Simulation summary

When zinc-blende zirconium monocarbide (F-43m, cubic) is calculated with PBEsol, the bulk modulus is 154 GPa. Measurements on ZrC (rock salt, Fm-3m) find a bulk modulus of 223 GPa (single crystal, from measured single-crystal elastic constants). We ran PBEsol on LaSb2FeO6 (R3, rhombohedral) (external pressure of 5 GPa) and found that its length of lattice vector a is 5.868 Å, its c lattice constant is 13.43 Å, its density is 6.647 g/cm^3, its ⟨d_NN⟩ is 2.060 Å, its distance from oxygen to the closest atom in its first coordination shell is 2.001 Å and its longest O–neighbour distance in the first coordination sphere is 2.272 Å. When CuSiSb2 (P4/mmm, tetragonal) (external pressure of 6 GPa) is calculated with rSCAN (remark: doubtful), the average Fermi velocity is 10.73 10⁵ m/s. When Ge5SnN8 (Pm, monoclinic) is calculated with PBE, the average distance from the Sn site to its 4 nearest neighbors is 2.006 Å.